Computed values

formula  symmetry  theory  remark  effective mass of electrons [m₀]
Ca2SOCl2  C2  rev-vdW-DF2  doubtful  0.71